Simulation summary

Task: estimate the PET-OMat-S (machine-learned potential) result for GeVCSn (P3m1).
Answer: bulk modulus B 65 GPa